At the WC level, lead substituting for gallium in ordered Ga0.5Al1.5O3 (No. 146) (1 in 4) shows a net spin moment of the cell of 0.968 μB and a largest spin moment on one atom of 0.237 μB.
According to PBEsol, Au substituting for Ni in perovskite KNiF3 (Pm-3m) (1 in 6) has a net spin moment of the cell of 1.001 μB and a largest spin moment on one atom of 1.494 μB.
At the PBEsol level, a neutral scandium vacancy (site 1 of 2) in ordered ScZnIn0.5Ga0.5O4 (No. 8) (28-atom cell) shows a net spin moment of the cell of 3 μB and a largest spin moment on one atom of 0.511 μB.
At the PBEsol level, nitrogen substituting for oxygen (next to 1 Ge and 2 Hf) in HfGeO4 (hafnium germanate) (No. 65) (25% N) shows a net spin moment of the cell of 1 μB and a largest spin moment on one atom of 0.777 μB.
At the r²SCAN level, Si substituting for P in hexagonal Na3P (P63/mmc) (1 in 6) shows a net spin moment of the cell of 1 μB and a largest spin moment on one atom of 0.181 μB.
According to LDA, chlorine substituting for selenium (site 1 of 2) in Bi3Te2Se (No. 156) (1 in 6) (remark: doubtful) has a net spin moment of the cell of 0.000 μB and a largest spin moment on one atom of 0.000 μB.
At the PBE level, gold substituting for manganese in NiAs-type manganese monoselenide (1 in 18) shows a net spin moment of the cell of 4.011 μB and a largest spin moment on one atom of 4.085 μB.
According to PBEsol, silver substituting for calcium in Na2CaOF2 (No. 123) (under +1% of biaxial strain in the (001) plane (on the ordered crystal's own axes), 1 in 4) (remark: doubtful) has a net spin moment of the cell of 0.999 μB.
According to PBEsol, a neutral cesium vacancy in cubic perovskite caesium calcium fluoride (35-atom cell) has a net spin moment of the cell of 0.999 μB and a largest spin moment on one atom of 0.050 μB.
At the LDA level, a neutral nitrogen vacancy (next to 2 Ge and 1 Si) in ordered Ge1.5Si1.5N4 (No. 146) (28-atom cell) (remark: doubtful) shows a net spin moment of the cell of 0.405 μB and a largest spin moment on one atom of 0.052 μB.
According to PBEsol, phosphorus substituting for oxygen (next to 1 Zr) in ordered PbZr0.5Ti0.5O3 (No. 99) (8.33% P) (remark: doubtful: the moment doesn't fit the electron count, so bands are partly filled on this k-mesh) has a net spin moment of the cell of 0.747 μB and a largest spin moment on one atom of 0.233 μB.
At the r²SCAN level, manganese substituting for copper in chalcostibite copper antimony disulphide (1 in 8) (remark: doubtful: the moment doesn't fit the electron count, so bands are partly filled on this k-mesh) shows a net spin moment of the cell of 5.103 μB and a largest spin moment on one atom of 4.121 μB.